Computed values

With LAK with a full core hole on r2SCAN geometries, we obtain for an O atom (neighbours Zn at 1.97 Å (which has 3 O), Zn at 1.98 Å (4 O), Zn at 1.98 Å (3 O), Zn at 1.98 Å (4 O); 2.65 Å from the defect) at an O vacancy (charge 0; the missing O was bonded to 4 Zn; nearest metals Zn at 1.5 Å, Zn at 1.8 Å, Zn at 1.9 Å, Zn at 2.5 Å and Zn at 3.3 Å) in amorphous Ga-Zn oxide (Ga:Zn = 1:5) (1 eV broadening, energy scale calibrated to ZnO's measured peak) (remark: not checked against measurements; a learned potential made the glass) an O K-edge absorption cross section at the 1st of 3 peaks of 0.87 Mb, an O K-edge XANES peak height (absolute cross section, 2nd of 3 peaks) of 0.98 Mb and an oxygen K-edge X-ray absorption cross section at peak 3 of 3 of 0.52 Mb. With HSE06 on r2SCAN+rVV10 geometries, we obtain for polar orthorhombic (Pca21) Hf0.5Zr0.5O2 with Ti on 12.5% of the cation sites (clamped to the polar phase's (111) plane at 0% biaxial strain, in its own lowest orientation, one quasi-random Hf14Zr14Ti4O64 cell) (remark: not checked against measurements) a theoretical bandgap (counting any defect levels) of 4.61 eV. With rev-vdW-DF2, we obtain for an ordered monolayer of the alcohol C8H18O (R-OH → RO* + ½ H2, R = octyl) on clean aluminum (111) surface (4.84 molecules/nm², 1 per cell) (remark: this kind of calculation missed its lab check) a monolayer thickness (top atom of the uncoated surface to top atom of the molecules, excluding H) of 9.8 angstrom. With r2SCAN + T-matrix and Boltzmann transport, we obtain for selenium incorporated on the oxygen sublattice in α-alumina (No. 167) (q = +4, Se relaxed off-site to a vacancy–interstitial-like geometry, no electron–phonon scattering, defect density 1e20 cm⁻³, isotropic average) (remark: this method missed its lab check on dopants that give free carriers; the defect's scattering is probably a little low) a relative lowering of the 300 K lattice thermal conductivity of 42 % and an increase in thermal resistivity at 300 K of 18 m K/kW. With r2SCAN-D4//ωB97X-D3(BJ), we obtain for the vapor-phase ligand metathesis of ZrCl4 with BBr3 giving ZrBrCl3 and BBr2Cl (remark: not checked against measurements) a ΔHTS (298 K, singlet, step 2 of 2, vs. separated reactants) of 3.8 kJ/mol. With harmonic transition-state theory on optB88-vdW//rev-vdW-DF2, we obtain for the reaction Si3H8* → SiH3SiHSiH3* + H* on Si-terminated tetragonal WSi2(112) precovered with 14.5 F per nm² (1.24 nm² cell) (remark: the same calculation in rev-vdW-DF2 missed its lab check on clean surfaces' barriers; the surface itself rearranges; the layer rearranges into a lower form than its reference; the layer has a lower arrangement that the search missed; counts from the reactant's rearranged layer; the top may be too high, as its layer is in a higher form than the reactant's; may include a further rebuilding of the surface) a log10(kf/s⁻¹) at 200 °C of 3.0, a log10(kf/s⁻¹) at 300 °C of 4.5 and a log10(kf/s⁻¹) at 400 °C of 5.6. Calculations on the reaction Ga(HCOO)3* → Ga vacancy + Ga(HCOO)3(g) at a top Ga atom (originally bonded to 5 F) on amorphous form of GaF3 (in-plane supercell area: 1.39 nm2) with r2SCAN+rVV10 (remark: not checked against measurements; one site of one small amorphous model) yield an energy required for desorption of the etch product of 3.02 eV. Calculations on an O atom (bonded to 2 Ga and 2 Zn at 1.81 to 2.48 Å) in amorphous ternary oxide containing gallium and zinc in a mole ratio of 1 to 1 (non-defective cell, melt-quench realization 7) with r2SCAN with semicore states (remark: such values missed their lab check; a learned potential made the glass) yield a ¹⁷O quadrupole coupling C_Q (eQV_zz/h) of 4.35 MHz.